Simulation summary

An O atom (bonded to 1 In and 2 Ga; to 2 In and 2 Ga without the defect; 2.50 Å from the defect) at an O vacancy holding one H (charge -1; as H on metal; the missing O was bonded to 2 In and 1 Ga; nearest metals Ga at 1.5 Å, In at 2.0 Å, In at 2.6 Å, In at 3.2 Å and Ga at 3.2 Å) in In-Ga-O in the amorphous phase (In:Ga at. ratio 2:1) was studied in DFT-r2SCAN (remark: not checked against measurements; a learned potential made the glass; it may ionize in a larger cell; metals trap two of the electrons, and in HSE06 such forms are almost never as stable as charge +1; without the cell's charged background, about 0.2 eV higher per unit of positive charge; with the core hole its sign may differ), where its ΔEB(O 1s, initial state) with respect to the pristine-film O average equals -0.32 eV and its initial-state O 1s core-level shift (CLS) from the same atom's binding energy in the pristine structure equals -0.30 eV.

An O atom (bonded to 2 Ga and 1 Zn; 3.55 Å from the defect) at interstitial H (charge -1; as a hydroxyl; nearest metals Ga at 2.4 Å, Ga at 2.6 Å, Ga at 2.9 Å, Zn at 3.0 Å and Ga at 3.1 Å) in amorphous Ga-Zn oxide (Ga:Zn = 2:1) was studied in DFT-r2SCAN (remark: not checked against measurements; a learned potential made the glass; metals trap two of the electrons; without the cell's charged background, about 0.2 eV higher per unit of positive charge; with the core hole its sign may differ), where its ΔEB(O 1s, initial state) with respect to the pristine-film O average equals 0.18 eV and its initial-state O 1s core-level shift (CLS) from the same atom's binding energy in the pristine structure equals -0.16 eV.